With rev-vdW-DF2, we obtain for NH2 adsorbed on Ru(0001) precovered with 1.3 dmpd per nm² (1.59 nm² cell, dmpd: 2,4-dimethylpentadienyl) a net charge of the adsorbed species by Bader analysis of -0.36 e, a Δφ on adsorption of -0.18 eV and a highest-frequency harmonic mode of the adsorbate of 3405 1/cm.